DFT results

* clean silicon (001) surface with a 2×1 reconstruction, reaction SnH4(g) → SnH3* + H* (dissociative adsorption) at neighbouring atoms of two dimers in one row (bare Si and bare Si), slab model with a 2.36 nm² lateral cell: RPBE//r²SCAN+rVV10 (remark: not checked against measurements) energy of adsorption before reaction, with negative values for bound states -0.12 eV
* α-AlF3(01-12) at its fivefold-coordinated site, ligand transfer F* + Hhfac → hfac* + HF, which hands hfac to a top Al atom (originally bonded to 5 F), periodic surface cell, 1.92 nm² in area: r²SCAN+rVV10 (remark: not checked against measurements) energy of adsorption before the reaction step (negative if bound) -1.89 eV, E_rxn, isolated reactants to isolated products -1.24 eV